Simulation summary

Hf(NH3)Br3 adsorbed on the Hf/N termination of HfN(100)
functional: rev-vdW-DF2
remark: the program warned about an electronic state
shortest adsorbate-to-substrate Hf–N bond distance: 2.17 angstrom
nearest-neighbour distance from adsorbate Hf to surface Hf: 3.06 angstrom
shortest adsorbate-to-substrate Br–Hf bond distance: 2.75 angstrom
longest hafnium-bromine bond length in the adsorbate: 2.76 angstrom
intramolecular Hf–N bond length of the adsorbed species: 2.35 angstrom
longest nitrogen-hydrogen bond length in the adsorbate: 1.03 angstrom